Computed values

Calculations on the reaction chd* → cyclo[CH2CHCHCHCHCH]* + H* on Ru(0001) precovered with 2.9 CH2CHCH2 per nm² (1.02 nm² cell, chd: 1,3-cyclohexadiene) with harmonic transition-state theory on r²SCAN+rVV10//rev-vdW-DF2 (remark: the same calculation in rev-vdW-DF2 missed its lab check on clean surfaces' barriers; any barrier to entering the layer is left out; may be too fast, as any rise to the separated fragments isn't counted) yield a log10 of the reaction probability per collision from the gas (300 °C, if the layer doesn't block it) of 0.0.
With harmonic transition-state theory on r²SCAN+rVV10//rev-vdW-DF2, we obtain for MoF6(ads) → MoF5(ads) + F(ads) on Mo(110) at a CH3 precoverage of 3.6 nm⁻² (simulation cell of 1.12 nm² in the surface plane) (remark: the same calculation in rev-vdW-DF2 missed its lab check on clean surfaces' barriers; any barrier to entering the layer is left out; the saddle is mainly another motion than the bond's breaking; may be too fast, as any rise to the separated fragments isn't counted; further bonds break past the saddle) a log10 of the reaction probability per collision from the gas (300 °C, if the layer doesn't block it) of 0.0.
Calculations on the dissociation of adsorbed N2H4 into 2 adsorbed NH2 on Ir(111) at a Cp precoverage of 1.9 nm⁻² (simulation cell of 1.61 nm² in the surface plane) with harmonic transition-state theory on r²SCAN+rVV10//rev-vdW-DF2 (remark: the same calculation in rev-vdW-DF2 missed its lab check on clean surfaces' barriers; the layer has a lower arrangement that the search missed; any barrier to entering the layer is left out) yield a log10 of the reaction probability per collision from the gas (300 °C, if the layer doesn't block it) of 0.0.
Calculations on the reaction Rh(acac)(cod)* → Rh(cyclo[CH2CH2CHCHCH2CHCHCH])(acac)* + H* on Rh(111) precovered with 5.1 O per nm² (1.57 nm² cell, acac: acetylacetonate, cod: 1,5-cyclooctadiene) with harmonic transition-state theory on rev-vdW-DF2 (remark: this method missed its lab check on clean surfaces' barriers; any barrier to entering the layer is left out; may be too fast, as any rise to the separated fragments isn't counted) yield a log10 of the reaction probability per collision from the gas (300 °C, if the layer doesn't block it) of 0.0.
Calculations on the elementary step SiH3N(CH3)2* → SiH2N(CH3)2* + H* on the Ni/Si-terminated NiSi(111) surface precovered by 1.9 acac nm⁻² (1.54 nm² cell, acac: acetylacetonate) with harmonic transition-state theory on optB88-vdW//rev-vdW-DF2 (remark: the same calculation in rev-vdW-DF2 missed its lab check on clean surfaces' barriers; the saddle has no imaginary mode on a rigid slab; may be too fast, as any rise to the separated fragments isn't counted) yield a log10 of the reaction probability per collision from the gas (300 °C, if the layer doesn't block it) of -2.3.